## ordered CdSe0.5Te0.5 [P4/nmm]
r²SCAN results
DOS within ~0.4 eV of EF: 0.266 states/eV per atom

## Ca2CdO3 (10-10) [P-3m1], film 5.9 angstroms in thickness
HSEsol results
calculated bandgap: 2.79 eV

## LaIr4Ge6 [I-42m], (001) surface, 4.5 Å film
optB88-vdW results
vacuum work function: 4.78 eV

## BaPd2Au4 [I4/mmm]
GGA-PBEsol results
atomic volume: 19.2 Å3/atom

## β-UNiO4, Vac_Ni^{0} center, 24-atom host supercell
GGA-PBEsol results
average outward displacement of the defect's nearest neighbors: 0.151 angstrom
displacement d_max of the most displaced host atom: 0.232 angstrom

## NbCoGe (001) [Pnma], film 10.6 angstroms in thickness
GGA-PBEsol results
vacuum work function: 4.14 eV

## Cd5B3O9F [Cm], neutral Cd vacancy (next to 2 F and 4 O), 36-atom cell
r²SCAN results
net magnetic moment of the simulation cell (spin only): 2 μB
maximum local spin moment: 0.234 μB

## ordered Ta1.5Nb0.5V3Si3 [Amm2], Ti_Ta center (next to 5 Si, 2 Ta and 8 V), on 1 of 6 sublattice sites
r²SCAN results
DOS within ~0.4 eV of EF: 0.612 states/eV per atom

## KNaO [Cmmm]
r²SCAN results
atomic volume: 20.6 Å3/atom

## CaNi3Al2 [P6/mmm]
rev-vdW-DF2 results
DOS within ~0.4 eV of EF: 0.448 states/eV per atom

## InGaSe3 [P21/m], two-dimensional structure, 1L
HSE06+D3(BJ) results
calculated bandgap: 1.94 eV

## Pb3S2Se [Immm]
PET-OMat-S (machine-learned potential) results
atomic volume: 28.1 Å3/atom

## Ba2AuO2Br [R-3m], Vac_Br^{0} center, 24-atom host supercell
mTASK results
net magnetic moment of the simulation cell (spin only): 0.997 μB
maximum local spin moment: 0.011 μB

## Nb4AlC2P [P-6m2], Ge_Al center, on 1 of 4 sublattice sites
GGA-PBEsol results
DOS within ~0.4 eV of EF: 0.382 states/eV per atom

## ordered Hf0.5Zr0.5S1.5Se0.5 [C2/m], two-dimensional structure, 1L
MACE-MPA-0+D3(BJ) (machine-learned potential) results
E_f: -1.49 eV atom⁻¹

## TaAs2 (tantalum diarsenide) [C2/m], (010) facet, film 8.4 angstroms in thickness
r²SCAN results
surface energy: 1.77 J m⁻²

## Pd5SnSe2, Mn_Pd center (10-fold site) in a sheet, on 1 of 20 sublattice sites
r2SCAN+rVV10 results
energy of substitution: -0.48 eV

## inverse Heusler Mn2CoSb (110), film 6.3 angstroms in thickness
GGA-PBEsol results
remark: doubtful
DOS within ~0.2 eV of EF: 1.145 states/eV per atom
DOS spin polarization near EF: -15.34 %
maximum local spin moment: 3.268 μB

## MgPd3O6 [Cmmm], Ir_Pd center (6-fold site), on 1 of 12 sublattice sites
r²SCAN results
net magnetic moment of the simulation cell (spin only): 1 μB
maximum local spin moment: 0.508 μB

## CaBi, slab model of the (10-10) surface, t ≈ 13 Å, outermost Ca atoms replaced with Ba
SG4 results
remark: doubtful
vacuum work function: 1.22 eV

## V2IrRh5 [Amm2]
GGA-PBEsol results
DOS within ~0.4 eV of EF: 0.683 states/eV per atom
VRH shear modulus G: 160.6 GPa
polycrystalline Young's modulus (Hill): 408.4 GPa
Γ-point frequency of the computational cell's topmost phonon branch: 269.4 cm^-1
polycrystalline Poisson's ratio ν (Hill average): 0.272
isotropic aggregate VP: 6.367 km/s

## Mg3Hf2TiN6 (100) [C2/m], film 6.6 angstroms in thickness
HSE results
electron affinity: 2.49 eV

## Ag2Au2AsF (010) [Fdd2], film 7.1 angstroms in thickness
GGA-PBEsol results
average nearest-neighbor distance: 2.357 angstrom
distance between the top and bottom atomic planes of the slab: 5.747 angstrom
minimum interatomic distance: 2.229 angstrom

## SrMgSc2Au4 [R-3m], W substituting for Sc, 1 in 8
HSE results
DOS within ~0.4 eV of EF: 0.480 states/eV per atom